{"compound": "m-HfO2", "system": "complex formed by yttrium replacing hafnium and the hydrogen interstitial, charge -1, spin 1/2, about C1 symmetry, nucleus: Y with 7 O at 2.15 to 2.35 Å and 1 H at 2.73 Å, part of the defect, 4.23 Å from the atom with the most spin", "method": "HSE06 hybrid DFT", "remark": "this charge is never the stable one", "net spin on the atom (in its Voronoi cell) [electrons]": 0.000}
{"compound": "4H-SiC", "space_group": "P63mc", "system": "Be on C's site, 4H polytype, charge +1, spin 3/2, on the quasi-cubic site of C, about C3v symmetry, nucleus: Si with 3 C at 1.87 Å and 1 Be at 2.10 Å, 2.1 Å from the atom with the most spin, mean of 3 alike", "method": "HSE06 hybrid DFT", "remark": "this charge is never the stable one", "net spin on the atom (in its Voronoi cell) [electrons]": 0.217, "net s spin on the atom (in its PAW sphere) [electrons]": 0.012, "net p spin on the atom (in its PAW sphere) [electrons]": 0.101, "net d spin on the atom (in its PAW sphere) [electrons]": 0.022}